{"compound": "Ga5N2P2Sb (11-20)", "space_group": "R3m, no. 160", "system": "d_slab = 7.3 Å", "method": "BEEF-vdW", "ionisation energy [eV]": 4.73}
{"compound": "SrZnOTe", "space_group": "P21, no. 4", "method": "B3LYP", "theoretical largest eigenvalue gap in the neighborhood of the Fermi level [eV]": 3.123, "theoretical energy gap between occupied and unoccupied states [eV]": 3.123}
{"compound": "Y8C3N", "space_group": "R-3m, no. 166", "system": "neutral N-on-C antisite (N_C), 24-atom host supercell, chemical potentials taken from the elemental phases", "method": "DFT (LDA)", "remark": "doubtful: it includes the strain energy of another functional's geometry", "energy of formation [eV]": -3.12}
{"compound": "La4YSn3", "space_group": "I4/mcm", "method": "DFT-PBEsol", "mean density of states in a window of roughly ±0.4 eV centred on EF [states/eV per atom]": 1.057, "modulus of rigidity (Hill average) [GPa]": 25.02, "E_VRH [GPa]": 65.25, "c11 [GPa]": 112.1, "c12 [GPa]": 39.02, "c13 [GPa]": 31.79}
{"compound": "SrAl (11-20)", "space_group": "R-3m, no. 166", "system": "d_slab = 6.7 Å", "method": "r2SCAN+rVV10", "mean density of states in a window of roughly ±0.2 eV centred on EF [states/eV per atom]": 0.771}
{"compound": "MoSi2-type Ti2Pd", "space_group": "I4/mmm, no. 139", "system": "Sr-for-Ti substitution (Sr_Ti), substituted fraction x = 1/18", "method": "r2SCAN+SOC", "remark": "doubtful: it includes the strain energy of another functional's geometry", "energy of substitution [eV]": 3.28}
{"compound": "AlBP2", "space_group": "Pmn21, no. 31", "method": "DFT-HSE06", "enthalpy of formation [eV atom⁻¹]": -0.36}
{"compound": "NbNi3", "space_group": "P63/mmc", "system": "(0001) surface, 6.4 Å film", "method": "DFT-HSE06", "mean density of states in a window of roughly ±0.2 eV centred on EF [states/eV per atom]": 0.544}
{"compound": "UBC", "space_group": "Cmcm, no. 63", "system": "neutral B self-interstitial (B_i), 24-atom simulation cell", "method": "DFT-PBEsol", "mean density of states in a window of roughly ±0.4 eV centred on EF [states/eV per atom]": 1.101}
{"compound": "Pt5SSe5Te4", "space_group": "P3m1, no. 156", "system": "O-for-Se substitution (O_Se) (site 4 of 5), substituted fraction x = 1/15", "method": "r2SCAN+D3(BJ)-ATM", "mean density of states in a window of roughly ±0.4 eV centred on EF [states/eV per atom]": 0.279}
{"compound": "ordered Mg0.5Zn0.5Te (110)", "space_group": "I-42d, no. 122", "system": "d_slab = 15.5 Å", "method": "r2SCAN+rVV10", "theoretical bandgap energy [eV]": 2.56}
{"compound": "Ba2La2NiTe2O12", "space_group": "R-3, no. 148", "system": "neutral La-on-Te antisite (La_Te), 38-atom host supercell, chemical potentials taken from the elemental phases", "method": "DFT-PBEsol", "energy of formation [eV]": -0.56}
{"compound": "SrTa2O6", "space_group": "C2/m, no. 12", "lab value": "SrTa2O6 (orthorhombic, Pnma): band gap 4.4 eV", "method": "DFT-r2SCAN", "theoretical bandgap energy [eV]": 4.63}
{"compound": "CaZrO3", "system": "(010) slab, approximately 10 Å thick, indexed in the ordered unit cell, with Zn on the outermost Ca sites", "method": "DFT-PBEsol", "average nearest-neighbor distance ⟨dNN⟩ [Å]": 2.054, "separation of the outermost nuclei along the surface normal [Å]": 8.187, "shortest interatomic distance between a substituted site and the remainder of the film [Å]": 1.983}
{"compound": "ScZn2", "space_group": "P63/mmc", "method": "PET-OMAD-S (machine-learned potential)", "enthalpy of formation [eV atom⁻¹]": -0.38}
{"compound": "LaAg5", "space_group": "F-43m, no. 216", "system": "neutral La vacancy defect (Vac_La), supercell of 24 atoms, under lanthanum-rich conditions", "method": "OFR2", "remark": "doubtful: it includes the strain energy of another functional's geometry", "energy of formation [eV]": 3.28}